Al_Ti defect at a depth of 4.6 Å in Si/Ti-terminated C54-TiSi2(131), indexed with a < b < c by rev-vdW-DF2 => height of Al above the clean surface's top atoms -4.57 Å, displacement of Al from the lattice site 0.03 Å, distance from Al to the nearest Si 2.59 Å, Bader charge of Al 1.49 e, largest displacement of a host atom 0.19 Å
one Al atom filling a single Ir vacancy 0.6 Å beneath the Si-terminated (011) facet of IrSi, indexed with b < a < c, Al off-site after relaxation by rev-vdW-DF2 => height of Al above the clean surface's top atoms 0.35 Å, displacement of Al from the lattice site 1.05 Å, distance from Al to the nearest Ir 2.50 Å, distance from Al to the nearest Si 2.64 Å, Bader charge of Al 1.38 e, largest displacement of a host atom 0.40 Å
Al in place of one Cu atom 3.5 Å below the Al-terminated θ-CuAl2(001) surface by rev-vdW-DF2 => height of Al above the clean surface's top atoms -3.42 Å, displacement of Al from the lattice site 0.05 Å, distance from Al to the nearest Cu 2.41 Å, distance from Al to the nearest Al 2.67 Å, Bader charge of Al 0.03 e, largest displacement of a host atom 0.14 Å
Al in place of one Si atom 3.3 Å below the Ni/Si-terminated NiSi(010) surface, axes b < a < c by rev-vdW-DF2 (remark: run without spin, though it may be magnetic) => height of Al above the clean surface's top atoms -3.27 Å, displacement of Al from the lattice site 0.08 Å, distance from Al to the nearest Ni 2.37 Å, distance from Al to the nearest Si 2.70 Å, Bader charge of Al 1.77 e, largest displacement of a host atom 0.15 Å
Ta(110) slab with a single Al-for-Ta substitution at 4.6 Å depth by rev-vdW-DF2 => height of Al above the clean surface's top atoms -4.58 Å, displacement of Al from the lattice site 0.01 Å, distance from Al to the nearest Ta 2.88 Å, Bader charge of Al 0.05 e, largest displacement of a host atom 0.04 Å
Al in place of one Si atom 6.1 Å below the Si-terminated CoSi2(111) surface by rev-vdW-DF2 => height of Al above the clean surface's top atoms -6.08 Å, displacement of Al from the lattice site 0.01 Å, distance from Al to the nearest Co 2.37 Å, distance from Al to the nearest Si 2.68 Å, Bader charge of Al 1.97 e, largest displacement of a host atom 0.08 Å
Al substituting for one Si atom in the outermost atomic layer of Si-terminated NbSi2(10-12) by rev-vdW-DF2 => height of Al above the clean surface's top atoms 0.18 Å, displacement of Al from the lattice site 0.19 Å, distance from Al to the nearest Si 2.57 Å, distance from Al to the nearest Nb 2.75 Å, Bader charge of Al 0.53 e, largest displacement of a host atom 0.08 Å
Ru(10-10) slab with a single Al-for-Ru substitution at 4.6 Å depth by rev-vdW-DF2 => height of Al above the clean surface's top atoms -4.60 Å, displacement of Al from the lattice site 0.01 Å, distance from Al to the nearest Ru 2.66 Å, Bader charge of Al 1.84 e, largest displacement of a host atom 0.03 Å
Al in place of one Si atom 5.1 Å below the Si-terminated PtSi(011) surface, axes b < a < c by rev-vdW-DF2 => height of Al above the clean surface's top atoms -5.08 Å, displacement of Al from the lattice site 0.05 Å, distance from Al to the nearest Pt 2.49 Å, distance from Al to the nearest Si 2.87 Å, Bader charge of Al 2.00 e, largest displacement of a host atom 0.08 Å
Ti(0001) with one top-layer Ti atom replaced by Al by rev-vdW-DF2 (remark: magnetic, but relaxed without spin) => height of Al above the clean surface's top atoms 0.22 Å, displacement of Al from the lattice site 0.22 Å, distance from Al to the nearest Ti 2.89 Å, Bader charge of Al -0.86 e, largest displacement of a host atom 0.08 Å